crystal & symmetry & case & method & remark & result \\
\hline
HgGeSe & Pmn21 & - & PBEsol & - & theoretical band gap 0.00 eV \\
Cs2Sr2PAs & P4mm, #99 & -0.75% biaxial strain parallel to (001) & rMS-RPBEl & - & strain energy per atom 0.490 meV/atom; mean in-plane stress σ∥ (positive = tensile) -0.236 GPa \\
Si2CGe & Pmc2_1, #26 & -1.5% biaxial strain parallel to (100) & HSE06 & - & theoretical band gap 0.00 eV \\
HfPtGe & Pnma, #62 & +1.5% biaxial strain parallel to (010) & HSE06 & - & strain energy per atom 6.905 meV/atom; mean in-plane stress σ∥ (positive = tensile) 4.271 GPa \\
ScTiCu4In2 & P4/mmm, #123 & P4/mmm-ordered, unlike-pair fraction 33% & optPBE-vdW & - & theoretical band gap 0.00 eV \\
Ni3CuO & Pm-3m, #221 & - & r2SCAN & - & B0 196 GPa \\
Cs2CrOBr5 & I4mm, #107 & - & ωB97X & - & total magnetic moment per atom 0.11 μB/atom \\
Ag4SnSiS6 & Cm & +1.5% shear strain between [100] and [010] & HSE06 & - & theoretical Eg^dir 1.106 eV; strain energy per atom 0.279 meV/atom; τ 0.258 GPa \\
MgTiO3 (magnesium titanate) & Cmcm, #63 & - & TPSS & - & me* 1.15 m_e \\
CH7N7O4 & Pc & -3% biaxial strain in the (001) plane, other dimensions held & r2SCAN+D4 & doubtful & directionally averaged hole effective mass (harmonic mean) 4.044 m_e \\
Fe4CoGa5 & P4/mmm, #123 & - & BEEF-vdW & - & total magnetic moment per atom 0.24 μB/atom \\
Mg2CdSn3O6 & Cm, #8 & strained +4.5% in shear between [100] and [010] & MGGAC & - & theoretical Eg^dir 2.428 eV \\
Mo2FeB2 (molybdenum iron boride) & P4/mbm, #127 & +0.8% biaxial strain parallel to (110) & r2SCAN & - & strain component in the direction normal to (110) -0.498 % \\
AlCuSSe & C2/m, #12 & - & r2SCAN & - & directionally averaged hole effective mass (harmonic mean) 0.643 m_e \\
Zr3Ru2Pt & P4/mmm, #123 & +3% biaxial strain parallel to (001) & r2SCAN & - & strain component in the direction normal to (001) -4.617 % \\
Ca2MgPt4Ge3 & P-4m2 & - & PET-OMat-S (machine-learned potential) & - & atomic volume 19.3 A^3/atom \\
SrLaAgZn & Cm, #8 & - & MS-B86bl & doubtful: it includes the strain energy of another functional's geometry & formation energy per atom -0.22 eV atom⁻¹ \\
ScPt6Ag & P4/mmm, #123 & +0.8% biaxial strain parallel to (001) & LDA & - & atomic volume 15.1 A^3/atom \\
Cu9In2Ge & P4/mmm, #123 & (110) plane strained biaxially by +2%, remaining dimensions unchanged & HSE06 & - & theoretical band gap 0.00 eV \\
Mg4Pd2GaAl & P-6m2, #187 & - & PBEsol & - & DOS within ~0.2 eV of EF 0.323 states/eV per atom \\
SrCoSb & P63/mmc & - & rVV10 & doubtful: it includes the strain energy of another functional's geometry & formation energy per atom -0.33 eV atom⁻¹ \\
BiSbO2Se & Cmmm & - & GW (G₀W₀@HSE06) & - & theoretical band gap 0.55 eV \\
CH4N2Te & P2_12_12, #18 & under 0.5 GPa pressure & r2SCAN+D3(BJ) & - & atomic volume 13.2 A^3/atom \\
Zr2PdMn3Al2 & P3m1, #156 & +1.6% biaxial strain parallel to (10-10) & PBEsol & - & unit-cell edge length c 8.291 angstrom; crystal density 6.479 g/cm³; mean nearest-neighbor separation 2.552 angstrom; shortest Pd–X distance (X in the first shell) 2.530 angstrom; d_max from Pd to its first coordination shell 2.892 angstrom; strain component in the direction normal to (10-10) -1.513 % \\